| formula | symmetry | functional | result | experiment |
|---|---|---|---|---|
| rhombohedral CoFe | R-3m, no. 166 | DFT-PBEsol | calculated density 8.845 g/cc; average nearest-neighbor distance ⟨dNN⟩ 2.473 Å; lattice parameter a 2.485 Å; c 12.09 Å; average nearest-neighbor distance at the 12-coordinate Co site 2.479 Å | CoFe (phase not stated): density = 8.3 g/cm³ (Permendur, nominal 50% Co) |
| trigonal HfTaC | P3m1, no. 156 | DFT-PBE | calculated density 13.68 g/cc; average nearest-neighbor distance ⟨dNN⟩ 2.229 Å; lattice parameter a 3.185 Å; c 5.134 Å; average nearest-neighbor distance at the 3-coordinate Hf site 2.280 Å | - |
| trigonal gallium sesquioxide (Ga2O3) | P-3m1, no. 164 | DFT-PBE | calculated density 5.301 g/cc; average nearest-neighbor distance ⟨dNN⟩ 1.969 Å; lattice parameter a 3.031 Å; average nearest-neighbor distance at the 7-coordinate Ga site 2.212 Å | Ga2O3 (hexagonal): density = 6.44 g/cm³ |
| monoclinic Hg5Se2Te3 | Cm, no. 8 | DFT-r2SCAN | calculated density 7.742 g/cc; average nearest-neighbor distance ⟨dNN⟩ 2.744 Å; lattice parameter a 15.08 Å; cell length b 4.556 Å; c 11.11 Å; interaxial angle β in the conventional cell 119.9 deg | - |
| trigonal ZnHgSeTe | P3m1, no. 156 | DFT-PBE | calculated density 6.525 g/cc; average nearest-neighbor distance ⟨dNN⟩ 2.646 Å; lattice parameter a 4.367 Å; c 7.281 Å; average nearest-neighbor distance at the 4-coordinate Zn site 2.628 Å | - |
| trigonal WZrSe2Te2 | P3m1, no. 156 | rev-vdW-DF2 | calculated density 7.611 g/cc; average nearest-neighbor distance ⟨dNN⟩ 2.693 Å; lattice parameter a 3.567 Å; c 13.63 Å; average nearest-neighbor distance at the 6-coordinate Zr site 2.785 Å | - |
| wurtzite aluminium antimonide | - | DFT-r2SCAN | calculated density 4.179 g/cc; average nearest-neighbor distance ⟨dNN⟩ 2.675 Å; lattice parameter a 4.359 Å; c 7.184 Å; minimum nearest-neighbour distance for Al 2.675 Å | AlSb (sphalerite, F-43m): density = 4.218 g/cm³ |
| orthorhombic Ge2ZrHfO6 | Pmm2, no. 25 | DFT-r2SCAN | calculated density 6.152 g/cc; average nearest-neighbor distance ⟨dNN⟩ 2.045 Å; lattice parameter a 4.015 Å; cell length b 8.035 Å; c 4.275 Å; average nearest-neighbor distance at the 5-coordinate Hf site 2.027 Å | - |